Simulation summary

[r2SCAN+rVV10] La5BiTe4 (lanthanum bismuth telluride) (I4/mmm): absorptive part of the interband relative permittivity at 0.5 eV = 10, absorptive part of the interband relative permittivity at 0.75 eV = 3.0, absorptive part of the interband relative permittivity at 1 eV = 2.0, absorptive part of the interband relative permittivity at 1.25 eV = 2.9, absorptive part of the interband relative permittivity at 1.5 eV = 3.2, absorptive part of the interband relative permittivity at 2 eV = 4.8
[r2SCAN] Rb2GeTeO6 (R3): calculated E_g = 3.50 eV
[r2SCAN] intermetallic La3Ir (Cmcm): minimum lanthanum–iridium bond distance d_min = 2.92 Å
[HSE06] OsO2F3 (Pc): calculated minimum direct band gap = 2.35 eV, calculated energy gap including spin-orbit interaction = 2.35 eV, calculated direct gap E_g,dir with spin-orbit coupling included = 2.35 eV
[r2SCAN] intermetallic Zr10MnBi5 (I422): volume = 22.9 Å³/atom
[r2SCAN] intermetallic YMgRhAu (F-43m): unscreened Drude plasma energy = 6.47 eV, lowest plasmon frequency = 12.34 eV, LSPR quality factor −ε′/ε″ (λ = 633 nm) = 0.76, α_s (opaque sample) = 30 %, visible light transmission (VLT) through a 10 nm film = 43 %, mean imaginary dielectric constant ε₂ due to interband transitions at wavelengths of 800 to 2500 nm = 18
[HSE06] Ca3RuO6 (calcium ruthenium oxide) (P2_1/c): electron band mass = 2.00 m0
[r2SCAN] intermetallic CaYPd2 (Fm-3m): shear modulus μ = 30.7 GPa, modulus of elasticity in tension = 81.6 GPa, Poisson's ratio ν = 0.33, density = 6.67 g cm⁻³, bulk modulus B = 79.3 GPa, universal anisotropy index A^U = 0.03
[r2SCAN+U] CaAg2CrF8 (calcium silver chromium fluoride) (P2/m): C11 = 27.3 GPa, C12 = 27.3 GPa, C13 = 25.9 GPa, C22 = 129 GPa, C23 = 33.6 GPa, C33 = 61.5 GPa
[r2SCAN] La3Co4Si4 (lanthanum cobalt silicide) (Immm): minimum cobalt–silicon bond distance d_min = 2.33 Å, minimum lanthanum–cobalt bond distance d_min = 3.07 Å
[r2SCAN+rVV10] C2H9Ag2N2S3Sb (Pc): Pugh's ductility index (B/G) = 2.46, longitudinal sound velocity v_L = 3.43 km/s, v_t = 1.76 km/s, Debye-averaged speed of sound = 1.97 km/s, Debye temperature = 254 K, κ_L,min = 0.72 W m⁻¹ K⁻¹
[r2SCAN+rVV10] Cs4KPu3Cl12 (cesium potassium plutonium chloride) (Im-3m): ΔE_f = -2.37 eV per atom
[r2SCAN] ScSe2 (scandium selenide) (C2/m): nearest-neighbour Se–Se distance = 2.34 Å, minimum scandium–selenium bond distance d_min = 2.69 Å
[r2SCAN] Sr2Co2Ge2C (C2/m): C44 = 43.5 GPa, C55 = 35.1 GPa, C66 = 35.8 GPa, C15 = -3.1 GPa, C25 = 12.1 GPa, C35 = -19.3 GPa
[r2SCAN] BaMg2MnH8 (P-3m1): minimum manganese–hydrogen bond distance d_min = 1.62 Å, minimum magnesium–hydrogen bond distance d_min = 1.91 Å, minimum barium–hydrogen bond distance d_min = 2.78 Å
[r2SCAN] K2TlCu3F12 (potassium thallium copper fluoride) (C2/m): calculated E_g = 0.00 eV